formula  symmetry  system  functional  remark  interstitial P–vacancy binding energy without zero-point correction (positive = attractive) [eV]  zero-point-corrected vacancy binding energy E_bind of interstitial P (ZPE from r2SCAN, positive when binding is favorable) [eV]
RuO2 (ruthenium oxide)  P42/mnm  one P atom captured by the Ru monovacancy, P adjacent to 6 O  r2SCAN+rVV10 on rescaled r2SCAN geometries  not checked against measurements; run without spin, though r2SCAN would give the crystal moments  5.86  5.90